Crystal & Space group & System & Theory & Remark & E$_{form}$ [eV] \\
\hline
ordered MoS$_{0.5}$Te$_{1.5}$ & P$\bar{6}$m2 & neutral molybdenum on the tellurium site (MoTe) (site 3 of 3), 36-atom cell, from the pure elements & LDA & doubtful: it includes the strain energy of another functional's geometry & 4.25 \\